Calculated properties

Calculations on an O atom (bonded to 1 In and 3 Zn; 2.80 Å from the defect) at interstitial H (charge +1; as a hydroxyl; nearest metals Zn at 2.3 Å, Zn at 2.4 Å, Zn at 2.5 Å, Zn at 2.6 Å and Zn at 2.7 Å) in amorphous In-Zn mixed oxide with a molar In-to-Zn ratio of 1:3 with r2SCAN meta-GGA (remark: not checked against measurements; a learned potential made the glass; without the cell's charged background, about 0.2 eV higher per unit of positive charge; with the core hole its sign may differ) yield an initial-state O 1s binding energy relative to the average for oxygen in the defect-free film of 0.59 eV and a defect-induced initial-state shift in the O 1s binding energy of the same atom of 0.05 eV. Calculations on an O atom (bonded to 4 In; 3.29 Å from the defect) at an O vacancy holding two H (charge +2; as one H on metal and a hydroxyl; the missing O was bonded to 4 In; nearest metals In at 2.1 Å, In at 2.5 Å, In at 2.8 Å, In at 2.9 Å and In at 3.5 Å) in a-In2O3 with r2SCAN meta-GGA (remark: not checked against measurements; a learned potential made the glass; without the cell's charged background, about 0.2 eV higher per unit of positive charge; with the core hole its sign may differ) yield an initial-state O 1s binding energy relative to the average for oxygen in the defect-free film of 0.21 eV and a defect-induced initial-state shift in the O 1s binding energy of the same atom of 0.11 eV. With r2SCAN meta-GGA, we obtain for an O atom (bonded to 3 In; 2.88 Å from the defect) at interstitial H (charge -1; as H on metal; nearest metals Zn at 1.7 Å, In at 1.9 Å, Zn at 3.2 Å, Ga at 3.3 Å and Ga at 3.3 Å) in amorphous InGaZnO_x (In/Ga/Zn molar ratio 1/1/2) (remark: not checked against measurements; a learned potential made the glass; usually not the lowest form at this charge; without the cell's charged background, about 0.2 eV higher per unit of positive charge; with the core hole its sign may differ) an initial-state O 1s binding energy relative to the average for oxygen in the defect-free film of -0.40 eV and a defect-induced initial-state shift in the O 1s binding energy of the same atom of -0.30 eV. With r2SCAN meta-GGA, we obtain for an O atom (bonded to 1 In and 2 Ga; 2.65 Å from the defect) at an O vacancy holding two H (charge 0; as two H on metals; the missing O was bonded to 1 In, 1 Ga and 2 Zn; nearest metals Ga at 1.8 Å, Zn at 2.0 Å, In at 2.2 Å, Zn at 2.3 Å and In at 3.6 Å) in non-crystalline InGaZnO4 formed by cooling at 270 kelvin per picosecond (remark: not checked against measurements; a learned potential made the glass; with the core hole its sign may differ) an initial-state O 1s binding energy relative to the average for oxygen in the defect-free film of 0.46 eV and a defect-induced initial-state shift in the O 1s binding energy of the same atom of 0.05 eV. Calculations on an O atom (bonded to 1 In, 1 Ga and 1 Zn; 2.97 Å from the defect) at an O vacancy (charge 0; the missing O was bonded to 1 In and 2 Ga; nearest metals Ga at 1.5 Å, In at 1.7 Å, Ga at 2.9 Å, In at 3.0 Å and Zn at 3.2 Å) in amorphous InGaZnO_x (In/Ga/Zn molar ratio 4/2/3) with r2SCAN meta-GGA (remark: not checked against measurements; a learned potential made the glass; with the core hole its sign may differ) yield an initial-state O 1s binding energy relative to the average for oxygen in the defect-free film of 0.01 eV and a defect-induced initial-state shift in the O 1s binding energy of the same atom of 0.37 eV. Calculations on an O atom (of a hydroxyl; neighbours Zn at 2.04 Å (which has 4 O), Zn at 2.11 Å (4 O), In at 2.30 Å (5 O); H at 0.991 Å; 0.99 Å from the defect) at an O vacancy holding two H (charge +2; as one H on metal and a hydroxyl; the missing O was bonded to 2 In and 1 Zn; nearest metals In at 2.0 Å, In at 2.1 Å, Zn at 2.3 Å, In at 3.2 Å and Zn at 3.3 Å) in amorphous InGaZnO_x (In/Ga/Zn molar ratio 5/1/3) with r2SCAN meta-GGA (remark: not checked against measurements; a learned potential made the glass; without the cell's charged background, about 0.2 eV higher per unit of positive charge; with the core hole its sign may differ) yield an initial-state O 1s binding energy relative to the average for oxygen in the defect-free film of 0.81 eV and a defect-induced initial-state shift in the O 1s binding energy of the same atom of 1.21 eV. Calculations on an O atom (bonded to 4 In; 2.70 Å from the defect) at an O vacancy (charge +2; the missing O was bonded to 3 In and 1 Zn; nearest metals Zn at 2.1 Å, In at 2.2 Å, In at 2.8 Å, In at 2.9 Å and Ga at 3.1 Å) in amorphous InGaZnO_x (In/Ga/Zn molar ratio 2/1/1) with r2SCAN meta-GGA (remark: not checked against measurements; a learned potential made the glass; includes a lasting rearrangement of the glass; without the cell's charged background, about 0.2 eV higher per unit of positive charge; with the core hole its sign may differ) yield an initial-state O 1s binding energy relative to the average for oxygen in the defect-free film of 0.20 eV and a defect-induced initial-state shift in the O 1s binding energy of the same atom of 0.31 eV. Calculations on an O atom (bonded to 3 In and 1 Ga; 2.62 Å from the defect) at an O vacancy holding two H (charge 0; as two H on metals; the missing O was bonded to 1 In and 2 Ga; nearest metals Ga at 1.9 Å, Ga at 2.0 Å, In at 2.3 Å, In at 3.2 Å and Ga at 3.2 Å) in amorphous In-Ga oxide (In:Ga = 3:1) with r2SCAN meta-GGA (remark: not checked against measurements; a learned potential made the glass; with the core hole its sign may differ) yield an initial-state O 1s binding energy relative to the average for oxygen in the defect-free film of 0.70 eV and a defect-induced initial-state shift in the O 1s binding energy of the same atom of -0.02 eV.